Simulation summary

NiSi, (001) slab, ca. 11 Å thick, outermost nickel exchanged for cobalt by PBEsol => average nearest-neighbour interatomic distance 2.245 Å, thickness t measured between outermost atomic centres 9.372 Å, substituent–host nearest-neighbor distance in the film 2.209 Å
monoclinic LiYO2 (P21/c), (010) surface, 6.1 Å film by PBEsol => average nearest-neighbour interatomic distance 1.943 Å, geometric slab thickness excluding atomic radii 4.346 Å, shortest interatomic distance 1.812 Å
Zn3SO2 (Cmc21), (110) surface, 15.3 Å film by r2SCAN => average nearest-neighbour interatomic distance 2.015 Å, geometric slab thickness excluding atomic radii 14.15 Å, shortest interatomic distance 1.879 Å
frohbergite (FeTe₂), (010) face, t_film = 12.3 Å by PBEsol (remark: doubtful) => average nearest-neighbour interatomic distance 2.472 Å, geometric slab thickness excluding atomic radii 11.17 Å, shortest interatomic distance 2.391 Å
CdSiCS (P3m1, No. 156), (112̄0) face, t_film = 6.7 Å by PBEsol => average nearest-neighbour interatomic distance 2.011 Å, geometric slab thickness excluding atomic radii 6.168 Å, shortest interatomic distance 1.777 Å
R-Nb2O5 (C2/m), (100) surface, 13.0 Å film by PBE => average nearest-neighbour interatomic distance 1.866 Å, geometric slab thickness excluding atomic radii 11.08 Å, shortest interatomic distance 1.783 Å
Pt₂GeSi (Pmc2₁, No. 26), (010) face, t_film = 12.1 Å by PBEsol => average nearest-neighbour interatomic distance 2.407 Å, geometric slab thickness excluding atomic radii 10.57 Å, shortest interatomic distance 2.331 Å
Ti₃CN₂ (P3̄m1, No. 164), (101̄0) face, t_film = 5.2 Å by PBE => average nearest-neighbour interatomic distance 1.934 Å, geometric slab thickness excluding atomic radii 4.010 Å, shortest interatomic distance 1.901 Å
TiN, (001) face, t_film = 4.2 Å by PBEsol => average nearest-neighbour interatomic distance 2.043 Å, geometric slab thickness excluding atomic radii 2.181 Å, shortest interatomic distance 2.043 Å
CuMnAl₂ (P4/mmm, No. 123), (110) face, t_film = 5.9 Å by PBEsol => average nearest-neighbour interatomic distance 2.535 Å, geometric slab thickness excluding atomic radii 4.119 Å, shortest interatomic distance 2.529 Å
EuIn2Bi2 (P-3m1), (10-10) surface, 9.2 Å film by PBEsol => average nearest-neighbour interatomic distance 3.051 Å, geometric slab thickness excluding atomic radii 7.627 Å, shortest interatomic distance 2.952 Å
Cd4HgS5 (R3m), (11-20) surface, 6.2 Å film by r2SCAN => average nearest-neighbour interatomic distance 2.491 Å, geometric slab thickness excluding atomic radii 4.533 Å, shortest interatomic distance 2.461 Å
PdNiGe2 (Pmn21), (100) surface, 5.2 Å film by PBEsol => average nearest-neighbour interatomic distance 2.353 Å, geometric slab thickness excluding atomic radii 3.533 Å, shortest interatomic distance 2.299 Å
AlIn₂P₂Sb (Imm2, No. 44), (010) face, t_film = 4.2 Å by PBEsol => average nearest-neighbour interatomic distance 2.465 Å, geometric slab thickness excluding atomic radii 5.374 Å, shortest interatomic distance 2.375 Å
Al₃In₂P₂As₃ (R3m, No. 160), (112̄0) face, t_film = 8.1 Å by PBEsol => average nearest-neighbour interatomic distance 2.418 Å, geometric slab thickness excluding atomic radii 7.110 Å, shortest interatomic distance 2.319 Å
HfSSe (P2/m), sheet, 2 layers by r²SCAN+D3(BJ) => average nearest-neighbour interatomic distance 2.578 Å, thickness t measured between outermost atomic centres 9.296 Å, average interlayer distance d 6.099 Å
CrNbHfN₃ (P3m1, No. 156), (112̄0) face, t_film = 7.9 Å by PBE (remark: doubtful) => average nearest-neighbour interatomic distance 2.025 Å, geometric slab thickness excluding atomic radii 6.458 Å, shortest interatomic distance 1.855 Å
MnFe2 (Fmmm), (001) surface, 12.1 Å film by PBE => average nearest-neighbour interatomic distance 2.419 Å, geometric slab thickness excluding atomic radii 9.955 Å, shortest interatomic distance 2.411 Å
cotunnite PbF₂, (010) face, t_film = 7.8 Å by PBE => average nearest-neighbour interatomic distance 2.359 Å, geometric slab thickness excluding atomic radii 6.383 Å, shortest interatomic distance 2.297 Å
GeSe2 (Fdd2), (010) surface, 10.1 Å film by PBE => average nearest-neighbour interatomic distance 2.405 Å, geometric slab thickness excluding atomic radii 8.968 Å, shortest interatomic distance 2.376 Å
L12 Pt₃Mn (Pm3̄m, No. 221), (111) face, t_film = 6.7 Å by LDA => average nearest-neighbour interatomic distance 2.685 Å, geometric slab thickness excluding atomic radii 4.492 Å, shortest interatomic distance 2.665 Å
Al₃Cu₂ (R3̄m, No. 166), (101̄1) face, t_film = 9.8 Å by PBE => average nearest-neighbour interatomic distance 2.525 Å, geometric slab thickness excluding atomic radii 8.454 Å, shortest interatomic distance 2.454 Å
CsC8 (P6/mmm), (10-10) surface, 4.3 Å film by PBEsol => average nearest-neighbour interatomic distance 1.487 Å, geometric slab thickness excluding atomic radii 3.583 Å, shortest interatomic distance 1.242 Å
SnPb3O4 (I4mm), sheet, 2 layers by rev-vdW-DF2 => average nearest-neighbour interatomic distance 2.273 Å, thickness t measured between outermost atomic centres 7.596 Å, average interlayer distance d 5.130 Å